DFT results

SnSi2 (P6/mmm) by GFN1-xTB (tight binding) -> average volume per atom 17.1 A^3/atom
RbMgSb (No. 129) by DFT-PBEsol -> electron effective mass m* 0.28 mₑ
Nb2W2CN2 (P1) by DFT-PBEsol -> near-Fermi-level density of states (DOS, window half-width ≈ 0.4 eV) 0.353 states/eV per atom, relative energy vs. Imm2 ordering -15.96 meV atom⁻¹
RbTl2TaSe4 (No. 121) by DD-r2SCANH -> calculated energy band gap 3.20 eV